| Crystal | Symmetry | System | Theory | Surface formation energy [J m⁻²] |
|---|---|---|---|---|
| Ag8Zn3NiSc4F28 | P-1 | (01-1) surface | r²SCAN | 0.48 |